ZrPd9Bi2 (space group P4/mmm, #123) / r2SCAN / number of 6p electrons per bismuth atom in filled states 3.0 / bismuth 6p band centre (filled states only, Fermi level at zero) -4.56 eV
barium hexafluoronickelate(IV) (space group R-3m, #166) / r2SCAN+U / number of 5p electrons per barium atom in filled states 6.0 / normalized first moment of the occupied Ba 5p projected density of states about the VBM -8.49 eV / number of 3d electrons per nickel atom in filled states 7.7 / normalized first moment of the occupied Ni 3d projected density of states about the VBM -3.69 eV / number of 2p electrons per fluorine atom in filled states 5.6 / normalized first moment of the occupied F 2p projected density of states about the VBM -1.77 eV
KGdTa2O7 (space group P4/mmm) / r2SCAN / number of 5d electrons per tantalum atom in filled states 2.4 / normalized first moment of the occupied Ta 5d projected density of states about the VBM -4.02 eV / number of 2p electrons per oxygen atom in filled states 4.9 / normalized first moment of the occupied O 2p projected density of states about the VBM -2.57 eV
PtAu2Sn6 (space group P-31m, #162) / r2SCAN / number of 5d electrons per platinum atom in filled states 9.0 / platinum 5d band centre (filled states only, Fermi level at zero) -3.63 eV / number of 5d electrons per gold atom in filled states 9.5 / gold 5d band centre (filled states only, Fermi level at zero) -5.30 eV / number of 5s electrons per tin atom in filled states 1.6 / tin 5s band centre (filled states only, Fermi level at zero) -6.97 eV
ZrRhIn2 (space group Cmcm, #63) / r2SCAN / number of 5p electrons per indium atom in filled states 2.2 / indium 5p band centre (filled states only, Fermi level at zero) -3.25 eV
PbPu(AsO4)2 (space group C2/m, #12) / r2SCAN / number of 5f electrons per plutonium atom in filled states 4.8 / normalized first moment of the occupied Pu 5f projected density of states about the VBM -0.96 eV / number of 4s electrons per arsenic atom in filled states 0.5 / normalized first moment of the occupied As 4s projected density of states about the VBM -8.93 eV / number of 4p electrons per arsenic atom in filled states 1.2 / normalized first moment of the occupied As 4p projected density of states about the VBM -5.29 eV
BaAg3Bi2 (space group C2/m, #12) / r2SCAN+rVV10 / number of 5p electrons per barium atom in filled states 6.0 / barium 5p band centre (filled states only, Fermi level at zero) -14.07 eV / number of 4d electrons per silver atom in filled states 9.9 / silver 4d band centre (filled states only, Fermi level at zero) -4.79 eV / number of 6s electrons per bismuth atom in filled states 1.8 / bismuth 6s band centre (filled states only, Fermi level at zero) -11.07 eV
ScRuPdAl (space group F-43m) / r2SCAN / number of 3d electrons per scandium atom in filled states 1.8 / scandium 3d band centre (filled states only, Fermi level at zero) -2.82 eV / number of 4d electrons per ruthenium atom in filled states 7.6 / ruthenium 4d band centre (filled states only, Fermi level at zero) -2.21 eV / number of 4d electrons per palladium atom in filled states 9.2 / palladium 4d band centre (filled states only, Fermi level at zero) -4.26 eV
ZnP3O9 (space group Cc) / r2SCAN / number of 3d electrons per zinc atom in filled states 9.9 / zinc 3d band centre (filled states only, Fermi level at zero) -3.78 eV / number of 3p electrons per phosphorus atom in filled states 1.1 / phosphorus 3p band centre (filled states only, Fermi level at zero) -5.89 eV / number of 2p electrons per oxygen atom in filled states 5.0 / oxygen 2p band centre (filled states only, Fermi level at zero) -3.07 eV
LaNi5Si2 (space group Immm, #71) / r2SCAN / number of 3p electrons per silicon atom in filled states 3.1 / silicon 3p band centre (filled states only, Fermi level at zero) -4.13 eV
Rb2NbI5Br (space group I4mm) / r2SCAN+rVV10 / number of 4p electrons per rubidium atom in filled states 6.0 / normalized first moment of the occupied Rb 4p projected density of states about the VBM -10.94 eV / number of 4d electrons per niobium atom in filled states 3.8 / normalized first moment of the occupied Nb 4d projected density of states about the VBM -2.91 eV / number of 5p electrons per iodine atom in filled states 5.4 / normalized first moment of the occupied I 5p projected density of states about the VBM -2.22 eV
HfRhGe2 (space group Pbam, #55) / r2SCAN / number of 5d electrons per hafnium atom in filled states 3.2 / hafnium 5d band centre (filled states only, Fermi level at zero) -2.94 eV / number of 4d electrons per rhodium atom in filled states 8.3 / rhodium 4d band centre (filled states only, Fermi level at zero) -3.36 eV / number of 4s electrons per germanium atom in filled states 1.3 / germanium 4s band centre (filled states only, Fermi level at zero) -9.44 eV
Ba4BiTe2Br (space group I4/mmm, #139) / r2SCAN+rVV10 / number of 5p electrons per barium atom in filled states 6.0 / normalized first moment of the occupied Ba 5p projected density of states about the VBM -13.76 eV / number of 6s electrons per bismuth atom in filled states 1.8 / normalized first moment of the occupied Bi 6s projected density of states about the VBM -9.29 eV / number of 6p electrons per bismuth atom in filled states 5.0 / normalized first moment of the occupied Bi 6p projected density of states about the VBM -0.74 eV
Y3Mg2Au3Cd (space group Amm2) / r2SCAN / number of 4d electrons per yttrium atom in filled states 2.3 / yttrium 4d band centre (filled states only, Fermi level at zero) -2.10 eV / number of 5d electrons per gold atom in filled states 9.6 / gold 5d band centre (filled states only, Fermi level at zero) -5.11 eV / number of 4d electrons per cadmium atom in filled states 9.9 / cadmium 4d band centre (filled states only, Fermi level at zero) -9.05 eV
La2MgO2Se2 (space group P-4m2, #115) / r2SCAN / number of 4p electrons per selenium atom in filled states 5.1 / normalized first moment of the occupied Se 4p projected density of states about the VBM -1.44 eV
Rb4PuO5 (space group I4/m, #87) / r2SCAN+U / number of 4p electrons per rubidium atom in filled states 5.9 / normalized first moment of the occupied Rb 4p projected density of states about the VBM -10.82 eV / number of 6d electrons per plutonium atom in filled states 1.7 / normalized first moment of the occupied Pu 6d projected density of states about the VBM -3.18 eV / number of 5f electrons per plutonium atom in filled states 4.7 / normalized first moment of the occupied Pu 5f projected density of states about the VBM -1.94 eV
Li5RuO6 (space group C2/m) / r2SCAN / number of 4d electrons per ruthenium atom in filled states 5.3 / ruthenium 4d band centre (filled states only, Fermi level at zero) -5.68 eV / number of 2p electrons per oxygen atom in filled states 5.0 / oxygen 2p band centre (filled states only, Fermi level at zero) -2.75 eV
Li2SrSnO4 (space group I-42m) / r2SCAN / number of 5s electrons per tin atom in filled states 0.7 / normalized first moment of the occupied Sn 5s projected density of states about the VBM -5.06 eV / number of 5p electrons per tin atom in filled states 1.0 / normalized first moment of the occupied Sn 5p projected density of states about the VBM -2.53 eV / number of 2p electrons per oxygen atom in filled states 5.2 / normalized first moment of the occupied O 2p projected density of states about the VBM -1.19 eV
Ca6Ag5Au (space group Cmmm, #65) / r2SCAN / number of 4d electrons per silver atom in filled states 9.9 / silver 4d band centre (filled states only, Fermi level at zero) -5.06 eV / number of 5d electrons per gold atom in filled states 9.8 / gold 5d band centre (filled states only, Fermi level at zero) -4.69 eV
Rb2Cr(SO4)2·6H2O (space group P21/c) / r2SCAN+U / number of 4p electrons per rubidium atom in filled states 6.0 / normalized first moment of the occupied Rb 4p projected density of states about the VBM -11.36 eV / number of 3d electrons per chromium atom in filled states 4.4 / normalized first moment of the occupied Cr 3d projected density of states about the VBM -1.83 eV / number of 1s electrons per hydrogen atom in filled states 0.3 / normalized first moment of the occupied H 1s projected density of states about the VBM -9.89 eV
Ca2Ag2F7 (space group C2/m) / r2SCAN / number of 4d electrons per silver atom in filled states 9.6 / silver 4d band centre (filled states only, Fermi level at zero) -2.10 eV / number of 2p electrons per fluorine atom in filled states 5.7 / fluorine 2p band centre (filled states only, Fermi level at zero) -3.24 eV
CaEu2AsCl3 (space group P4/mmm, #123) / r2SCAN+rVV10 / number of 4p electrons per arsenic atom in filled states 4.2 / arsenic 4p band centre (filled states only, Fermi level at zero) -2.57 eV / number of 3p electrons per chlorine atom in filled states 5.5 / chlorine 3p band centre (filled states only, Fermi level at zero) -5.93 eV
NiRhGa2 (space group P4/mmm) / r2SCAN / number of 4p electrons per gallium atom in filled states 2.2 / gallium 4p band centre (filled states only, Fermi level at zero) -4.84 eV
LaNi4Ge2 (space group R-3m, #166) / r2SCAN / number of 5d electrons per lanthanum atom in filled states 2.2 / lanthanum 5d band centre (filled states only, Fermi level at zero) -2.38 eV / number of 4f electrons per lanthanum atom in filled states 0.2 / lanthanum 4f band centre (filled states only, Fermi level at zero) -1.59 eV / number of 3d electrons per nickel atom in filled states 8.9 / nickel 3d band centre (filled states only, Fermi level at zero) -1.88 eV